The (0001) surface of Ir28Zn28B (space group P3) (slab: large) was studied in learned potential, on a structure that it relaxed and DFT didn't, where its Cl adsorption energy from a machine-learned potential (geometry optimized with that potential, not DFT) equals -1.52 eV, its OH adsorption energy from a machine learning potential (structure relaxed with that potential, not DFT) equals -1.59 eV and its machine-learning force field (MLFF) ΔE_ads(Cl) − ΔE_ads(OH) after MLFF relaxation with no DFT refinement equals 0.06 eV.
Within learned potential, on a structure that it relaxed and DFT didn't, the (102) surface of Zn2Al (space group P4/nmm) (slab: large) is found to have a Cl adsorption energy from a machine-learned potential (geometry optimized with that potential, not DFT) of -1.44 eV, an OH adsorption energy from a machine learning potential (structure relaxed with that potential, not DFT) of -1.27 eV and a machine-learning force field (MLFF) ΔE_ads(Cl) − ΔE_ads(OH) after MLFF relaxation with no DFT refinement of -0.17 eV.